{"formula": "TiTa3", "sg": "#123", "case": "neutral vacancy on the Ta sublattice (V_Ta) (next to 8 Ta), supercell of 32 atoms, under titanium-rich conditions", "xc": "r²SCAN", "defect formation enthalpy ΔHf [eV]": 2.6}